DFT-PBEsol run on rhombohedral Ta₃CN (R3m) finished: shear elastic modulus = 139 GPa, Young's modulus = 362 GPa
AMSET without the carriers' screening of phonons (r2SCAN's bands fitted to HSE06's, with spin-orbit coupling) run on monoclinic Cu₂HgSiTeS₃ (Cm) finished: Fröhlich scattering fraction for electrons in the impurity-free crystal at room temperature = 95 %, n-type power factor anisotropy at room temperature (AMSET, best-axis peak over worst-axis value at the same doping) = 2.2, (S²σ)_max along the best-performing axis (n-type, T = 300 K, AMSET) = 6.6 μW/(cm K²), electrical conductivity at an electron concentration of 10¹⁹ cm⁻³ and 300 K (AMSET) = 182 S/cm, electron drift mobility μ computed using AMSET at a carrier density of 10¹⁹ cm⁻³ and 300 K = 113 cm²/Vs
DFT-r2SCAN run on orthorhombic Zr₃TaC₄ (Cmmm) finished: mass density = 8.35 g/cm^3, energy relative to the most stable decomposition products = 1 meV per atom, cohesive energy per atom = 7.89 eV atom⁻¹, electronic density of states at the Fermi level N(E_F) = 0.19 per eV per atom
r2SCAN+rVV10 run on orthorhombic TlP (P2₁2₁2₁) finished: mass density = 7.41 g/cm^3, cohesive energy per atom = 2.90 eV atom⁻¹
DFT-r2SCAN run on orthorhombic Zr₄Nb₄Ni (Cmc2₁) finished: cell volume per atom = 19.5 Å³ per atom
DFT-r2SCAN run on tetragonal Sc₂CuN (P4/nmm) finished: cell volume per atom = 14.2 Å³ per atom
r2SCAN+rVV10 run on trigonal GaAl₃As₄ (P3m1) finished: mass density = 4.12 g/cm^3, energy relative to the most stable decomposition products = 5 meV per atom, cohesive energy per atom = 3.87 eV atom⁻¹
optB86b-vdW run on Ge4SeS7 (Cc) finished: cell volume per atom = 25.2 Å³ per atom
strained cells' stresses (r2SCAN+rVV10) run on monoclinic BiSbSe₄ (Cm), temperature: 600, bands: hse06, carriers: electrons, doping: 19 finished: longitudinal elastic stiffness given to AMSET = 49 GPa
Meep, on r2SCAN run on LuHf3Pt4Sn4 (P-43m) finished: dense L/S contrast of the mask = 93.8 %, mask ΔBF between two pitches = 6.5 nm
r2SCAN+rVV10 run on TaZn2 (Fd-3m) finished: mass density = 12.00 g/cm^3, energy relative to the most stable decomposition products = -38 meV per atom, cohesive energy per atom = 4.07 eV atom⁻¹, electronic density of states at the Fermi level N(E_F) = 0.37 per eV per atom
DFT-r2SCAN run on TaVC2 (R-3m) finished: bulk modulus = 289 GPa
r2SCANh, of the electrons alone, at long wavelengths run on LiTaO3 (Pnma) finished: birefringence magnitude = 0.416, refractive index (RI) = 2.087 [expt.: LiTaO3 (R3c): size of the birefringence 0.002 (stoichiometric, negative sign); LiTaO3 (trigonal, R3c): refractive index 2.176 (at 633 nm)]
anisotropic Eliashberg theory in r2SCAN run on tetragonal ZrNbCN (P4/mmm), spin-orbit: if heavy finished: T_c (anisotropic Eliashberg, r2SCAN, any SOC correction included) = 13.4 K
DFT-HSE06 run on orthorhombic DySBr (Pmmn) (remark: 4f levels left out) finished: theoretical bandgap = 3.75 eV
DFT-HSE06 run on trigonal Rb₆SiH₃I₅ (P3m1) finished: theoretical bandgap = 3.98 eV